Simulation summary

crystal & system & functional & remark & result \\
\hline
chlorine-on-oxygen substitutional defect in InGaZnO$_4$ (amorphous, low density, 5.24 g/cm³) & at an O site originally bonded to Ga at 1.86 Å, Ga at 1.90 Å, Zn at 2.03 Å, Zn at 2.27 Å & HSE06 & a learned potential made the glass; not checked against measurements; one site in one model; the ion has left its site, so it's more like an interstitial near a neutral vacancy; a lower form of another sort isn't counted & transition level below conduction band (+1/-1) -0.19 eV \\
a-SiO$_2$ functionalized with OH at 4.1 groups/nm² & Cl atom (in Cl4HOSi2; bonded to Si; one of 4 alike) of the adsorbed product of the step O-Si(SiCl3)Cl2* + H2O → O-Si(SiCl3)Cl(OH)* + HCl (earlier: Si2Cl6 binds at O-H and loses Cl as HCl; SiCl3 = trichlorosilyl), coverage 0.69 per nm² & r2SCAN on r2SCAN+rVV10 geometries & one small patch, and a learned potential made the glass; the surface is metastable, as it has a lower form; the product may have lower forms & Bader charge of Cl (ground state) -0.72 e; Bader charge of Cl (with the core hole, counting its charge) 0.03 e; adsorbate's gain of Bader electrons with the core hole (which overstates the charge transfer) 0.05; range of the initial-state Cl 2p3/2 shifts over the like atoms (highest less lowest) 0.59 eV \\